{"compound": "Th2Pt2In", "space_group": "P4/mbm", "system": "(201) surface", "method": "RPBE", "dissociative chemisorption energy of CH₄ with fragments on neighbouring sites at the RPBE level [eV]": 0.76}